DFT results

At the PBEsol level, TaVS5 (space group I4mm) (at 8 GPa) shows a D(E) averaged from about 0.2 eV below to about 0.2 eV above E_F of 0.450 states/eV per atom.
At the GW (G₀W₀@PBE) level, Al3GaSb4 (space group P-43m) (at 6 GPa) shows a calculated band gap E_g of 1.23 eV.
According to MACE-MPA-0 (machine-learned potential), Mg3Zn3Al4N8 (space group C2) (-3% uniaxial strain along [010]) has a strain energy per atom of 5.741 meV/atom and a σ_uniaxial (tensile > 0) of -5.364 GPa.
According to PBEsol, MgZn5O6 (space group P3m1) (+3% uniaxial strain along [1-100]) has an average lateral strain of -1.108 %.
According to PBEsol, O3-type NaCrS2 (space group R-3m) (-3% biaxial strain in the (0001) plane) has a minimum optical phonon frequency ω_min at the Γ point (imaginary modes negative) of 143.8 cm-1.
According to r2SCAN, Pt2GeSi (space group Pmc2_1) (+1.6% uniaxial strain along [100]) has a D(E) averaged from about 0.2 eV below to about 0.2 eV above E_F of 0.214 states/eV per atom.
At the LDA level, Y3AlO6 (space group R3) shows a CBM effective mass of 0.55 m_e.
At the PBE level, a sheet of Sc2SeTe2 shows an orientationally averaged effective hole mass (harmonic average) of 0.191 m_e.
At the SevenNet-0 (machine-learned potential) level, YCu3S3 (space group R-3) shows a volume per atom of 17.6 A^3/atom.
At the PET-MAD-S 1.6 (machine-learned potential) level, PbSiGe2 (space group P-4m2) (-0.5% biaxial strain in the (001) plane) shows a strain energy per atom of 0.374 meV/atom and an average of the two in-plane principal stresses (tension taken as positive) of -0.459 GPa.
According to MACE-MPA-0 (machine-learned potential), KVO2 (space group P4/mmm) has a G_VRH of 70.97 GPa, a Young's modulus E in the Hill approximation of 175.9 GPa, a second-order elastic constant C11 of 171.5 GPa, a second-order elastic constant C12 of 75.50 GPa, a second-order elastic constant C13 of 49.51 GPa and a second-order elastic constant C33 of 352.0 GPa.
At the PET-OMat-S (machine-learned potential) level, Cr3CuN (space group Pm-3m) shows a Debye temperature from elastic constants of 529.2 K.